Calculated properties

[r2SCAN with half a core hole] amorphous 1:3:2 indium-gallium-zinc oxide, O atom (neighbours Ga at 1.89 Å (which has 4 O), Ga at 2.08 Å (5 O), Zn at 2.09 Å (4 O), Zn at 2.12 Å (5 O)), defect-free, quenched sample 3, 1 eV broadening, energy scale calibrated to ZnO's measured peak (remark: such values missed their lab check; a learned potential made the glass): O K-edge absorption onset at a cross section of 0.25 Mb = 532.36 eV, center of gravity of the O K-edge absorption from 528 to 548 eV = 538.81 eV, O K-edge XANES peak energy (peak 1 of 2) = 536.6 eV, O K-edge absorption peak energy (2nd of 2 peaks) = 541.7 eV
[LAK ΔSCF on r2SCAN geometries] In-Zn-O in the amorphous phase (In:Zn at. ratio 1:1), O atom (neighbours Zn at 1.93 Å (which has 4 O), Zn at 1.96 Å (4 O), Zn at 2.01 Å (4 O), In at 2.22 Å (6 O)), defect-free, quenched sample 3 (remark: not checked against measurements; a learned potential made the glass): core-electron binding energy shift ΔCEBE of O 1s from the O mean in the defect-free film = -0.17 eV
[r2SCAN+rVV10] adsorbed Rh monomer on the clean (0001) surface of beta-Si₃N₄ (remark: this method missed its lab check on barriers; the surface is metastable, as it has a lower form): surface migration energy by the hopping mechanism, easiest direction = 2.094 eV
[PBEsol] aluminium (space group Fm-3m, no. 225), hydrogen atoms inserted at random interstitial positions, 5.8 per 100 lattice sites: mass per unit volume = 2.73 g/cm3, (V − V_perfect)/V_perfect at equal number of lattice sites (uncertainty ≥ 0.5 pp) = 1.4 %
[ωB97M-V//ωB97X-D3(BJ)] gas-phase silylation SiH(N(CH3)2)3 + SiH4 → CH3N(CH3)Si(N(CH3)2)(SiH3)N(CH3)CH3 + H2 (remark: not checked against measurements): enthalpy change of the reaction at 298 K = 24.9 kJ/mol, ΔGr at 1 bar and 100 °C = 29.9 kJ/mol, ΔGr at 1 bar and 200 °C = 30.9 kJ/mol, ΔGr at 1 bar and 300 °C = 31.6 kJ/mol, ΔGr at 1 bar and 400 °C = 32.0 kJ/mol
[RPBE//rev-vdW-DF2] Ir(cyclo[CCH2CH2CHCHCH2CH2CH])(EtCp) adsorbed on Ir(111) (remark: the same calculation in rev-vdW-DF2 missed its lab check): energy of formation from Ir(s), CH₄(g) and H₂(g) = 17.40 eV
[r2SCAN on r2SCAN+rVV10 geometries] uncovered (111) face of copper, surface Cu atom (bonded to 9 Cu, and to Cl of the adsorbate; level with the adsorbate-free surface's top heavy atom; one of 6 alike) beside reacted SO2Cl2 (split into O2S (on Cu) and 2 × Cl (on Cu)), coverage 1.14 per nm² (remark: other products may be lower): atoms-in-molecules (AIM) charge on Cu in the ground state = 0.14 e, q_Bader(Cu) with the core hole (hole charge included) = 0.63 e, max–min spread in initial-state Cu 2p3/2 chemical shifts among like atoms = 0.06 eV
[r2SCAN+rVV10] vacancy-compensated Al-doped Pca2₁ ZrO₂, Al on 6.25% of cation sites and vacancies on 1.56% of O sites, clamped to the polar phase's (111) plane at +2% biaxial strain, in its own lowest orientation, one quasi-random Zr30Al2O63 cell (remark: the best-oriented polar phase is strongly distorted): cell volume per cation = 34.20 Å^3, σ∥ (mean in-plane stress, tensile positive) = 4.1 GPa